Calculated properties

hexagonal BaC$_{6}$ (space group P6$_{3}$/mmc) / r2SCAN meta-GGA / formation energy: -0.14 eV/atom
monoclinic Ca$_{3}$B$_{2}$O$_{4}$F$_{4}$ (space group C2) / r2SCAN meta-GGA / formation energy: -3.50 eV/atom
AgMn2BS4 (space group Pmn21) / r2SCAN meta-GGA / formation energy: -0.73 eV/atom
tetragonal MgFe$_{4}$Al$_{8}$ (space group I4/mmm) / r2SCAN meta-GGA / formation energy: -0.22 eV/atom
orthorhombic (NH$_{4}$)$_{2}$B$_{4}$O$_{7}$·H$_{2}$O (space group Fdd2) / r2SCAN+rVV10 / formation energy: -1.50 eV/atom
Cs2VF6 (space group Cmcm) / r2SCAN+U / formation energy: -3.18 eV/atom
tetragonal Gd$_{2}$CdS$_{4}$ (space group I$\bar{4}$2d) / DFT (PBE) / formation energy: -1.63 eV/atom
B3O4F (space group Cmc21) / r2SCAN+rVV10 / formation energy: -2.62 eV/atom